{"formula": "B3Ca4KO9", "sg": "Ama2", "xc": "r²SCAN", "decomposition energy (negative if stable) [meV atom⁻¹]": -16}
{"formula": "Al2CsIn3Te8", "sg": "C2/m", "xc": "r2SCAN+rVV10", "decomposition energy (negative if stable) [meV atom⁻¹]": 22}
{"formula": "BiCl2F2Rb", "sg": "Cmcm", "xc": "r2SCAN+rVV10", "decomposition energy (negative if stable) [meV atom⁻¹]": 30}
{"formula": "Ba2CaLaSb3", "sg": "P3c1", "xc": "r2SCAN+rVV10", "decomposition energy (negative if stable) [meV atom⁻¹]": 29}